{"compound": "a-InGaZnO4 cooled at a rate of 270 × 10¹² K/s", "system": "O atom (bonded to 2 In and 2 Zn; 3.20 Å from the defect) at an O vacancy (charge +2; the missing O was bonded to 1 In and 2 Ga; nearest metals Ga at 2.1 Å, In at 2.2 Å, Ga at 2.4 Å, Zn at 3.0 Å and Ga at 3.0 Å)", "method": "r²SCAN", "remark": "such values missed their lab check; a learned potential made the glass; includes a lasting rearrangement of the glass", "quadrupole coupling C_Q of ¹⁷O [MHz]": 1.57, "field-gradient asymmetry η": 0.81}